tetragonal AlInAs2 (001) [zincblende (100)]/cubic CuBr (100) heterostructure, fit 2
functional: r2SCAN+rVV10
remark: not checked against measurements
valence band offset (AlInAs2 relative to CuBr): -0.64 eV
conduction band offset (AlInAs2 relative to CuBr): -0.37 eV

monoclinic ScAl3N4 (010) [wurtzite (11-20)]/tetragonal Ga2AsP (100) [zincblende (110)] heterostructure
functional: r2SCAN+rVV10 with HSE06 band edges
valence band offset (ScAl3N4 relative to Ga2AsP): -1.77 eV
conduction band offset (ScAl3N4 relative to Ga2AsP): 1.51 eV

orthorhombic ScAlN2 (100) [wurtzite (11-20)]/hexagonal AgCoO2 (0001) heterostructure
functional: r2SCAN+rVV10 with HSE06 band edges
valence band offset (ScAlN2 relative to AgCoO2): -0.88 eV
conduction band offset (ScAlN2 relative to AgCoO2): 0.53 eV

cubic Lu2O3 (100)/hexagonal CdSe (11-20) heterostructure
functional: r2SCAN+rVV10 with HSE06 band edges
valence band offset (Lu2O3 relative to CdSe): -1.10 eV
conduction band offset (Lu2O3 relative to CdSe): 3.16 eV

zircon-type TaBO4 (100)/hexagonal YCuO2 (11-20) heterostructure
functional: r2SCAN+rVV10 with HSE06 band edges
valence band offset (TaBO4 relative to YCuO2): -2.50 eV
conduction band offset (TaBO4 relative to YCuO2): -1.13 eV

I-42d AgInS2(101) on I-42d ZnSiAs2(101), fit 2
functional: r2SCAN+rVV10 with dielectric-dependent hybrid r2SCAN band edges
remark: this method missed its lab check
valence band offset (AgInS2 relative to ZnSiAs2): -0.51 eV
conduction band offset (AgInS2 relative to ZnSiAs2): -0.53 eV

Pnma P2O5(100) on P213 RuSi(100)
functional: r2SCAN+rVV10 with HSE06 band edges
valence band offset (P2O5 relative to RuSi): -6.52 eV
conduction band offset (P2O5 relative to RuSi): 0.39 eV

orthorhombic YF3 (101)/rhombohedral YOF (0001) heterostructure
functional: r2SCAN+rVV10 with HSE06 band edges
valence band offset (YF3 relative to YOF): -2.93 eV
conduction band offset (YF3 relative to YOF): 0.72 eV

tetragonal HfO2 (001)/tetragonal BaTiO3 (100) heterostructure
functional: r2SCAN+rVV10 with HSE06 band edges
valence band offset (HfO2 relative to BaTiO3): -0.94 eV
conduction band offset (HfO2 relative to BaTiO3): 2.08 eV

tetragonal InGaP2 (100) [zincblende (110)]/tetragonal AlInP2 (100) [zincblende (110)] heterostructure
functional: r2SCAN+rVV10
remark: not checked against measurements
valence band offset (InGaP2 relative to AlInP2): 0.26 eV
conduction band offset (InGaP2 relative to AlInP2): -0.16 eV

cubic CdS (110)/cubic BaSnO3 (110) heterostructure
functional: r2SCAN+rVV10 with HSE06 band edges
valence band offset (CdS relative to BaSnO3): 1.30 eV
conduction band offset (CdS relative to BaSnO3): 0.83 eV

hexagonal MoTe2 (0001)/monoclinic Sc2Si2O7 (010) heterostructure
functional: r2SCAN+rVV10 with HSE06 band edges
valence band offset (MoTe2 relative to Sc2Si2O7): 2.05 eV
conduction band offset (MoTe2 relative to Sc2Si2O7): -3.12 eV

tetragonal CdSnP2 (100)/cubic CuBr (100) heterostructure, fit 2
functional: r2SCAN+rVV10 with HSE06 band edges
remark: not checked against measurements
valence band offset (CdSnP2 relative to CuBr): 0.67 eV
conduction band offset (CdSnP2 relative to CuBr): -0.32 eV

I-42d CuAlS2(103) on I-42d CuInS2(103)
functional: r2SCAN+rVV10 with dielectric-dependent hybrid r2SCAN band edges
remark: not checked against measurements
valence band offset (CuAlS2 relative to CuInS2): -0.50 eV
conduction band offset (CuAlS2 relative to CuInS2): 1.78 eV

rhombohedral TiNb3O6 (10-11)/tetragonal Ba3SiO5 (112) heterostructure
functional: r2SCAN+rVV10 with HSE06 band edges
valence band offset (TiNb3O6 relative to Ba3SiO5): 1.53 eV
conduction band offset (TiNb3O6 relative to Ba3SiO5): -2.06 eV

tetragonal PtS (101)/SiO2 (001) (P4_12_12) heterostructure
functional: r2SCAN+rVV10 with HSE06 band edges
valence band offset (PtS relative to SiO2): 3.51 eV
conduction band offset (PtS relative to SiO2): -2.47 eV

tetragonal Cu2WS4 (001)/TiO2 (112) (I4_1/amd) heterostructure
functional: r2SCAN+rVV10 with HSE06 band edges
valence band offset (Cu2WS4 relative to TiO2): 1.91 eV
conduction band offset (Cu2WS4 relative to TiO2): 0.62 eV

TiO2 (100) (P4_2/mnm)/X1-La2SiO5 (010) heterostructure
functional: r2SCAN+rVV10 with HSE06 band edges
valence band offset (TiO2 relative to La2SiO5): -0.35 eV
conduction band offset (TiO2 relative to La2SiO5): -3.22 eV

Fm-3m NaCl(110) on P63/mmc SrAgP(10-10)
functional: r2SCAN+rVV10 with HSE06 band edges
valence band offset (NaCl relative to SrAgP): -5.62 eV
conduction band offset (NaCl relative to SrAgP): 0.12 eV

cubic Lu2O3 (110)/cubic InP (110) heterostructure
functional: r2SCAN+rVV10 with HSE06 band edges
valence band offset (Lu2O3 relative to InP): -1.89 eV
conduction band offset (Lu2O3 relative to InP): 2.44 eV

γ-AgI (100)/trigonal Te (10-10) heterostructure
functional: r2SCAN+rVV10 with HSE06 band edges
valence band offset (AgI relative to Te): -0.29 eV
conduction band offset (AgI relative to Te): 1.57 eV

rhombohedral Al6Ge5 (10-11)/chalcopyrite AgInTe2 (110) heterostructure
functional: r2SCAN+rVV10 with HSE06 band edges
valence band offset (Al6Ge5 relative to AgInTe2): 0.41 eV
conduction band offset (Al6Ge5 relative to AgInTe2): 0.42 eV

cubic Cu3NbSe4 (100)/cubic C (100) heterostructure
functional: r2SCAN+rVV10 with HSE06 band edges
valence band offset (Cu3NbSe4 relative to C): 0.45 eV
conduction band offset (Cu3NbSe4 relative to C): -2.71 eV

rocksaline MgMoN2 (0001)/hexagonal MoSe2 (0001) heterostructure
functional: r2SCAN+rVV10 with HSE06 band edges
valence band offset (MgMoN2 relative to MoSe2): 1.11 eV
conduction band offset (MgMoN2 relative to MoSe2): 0.99 eV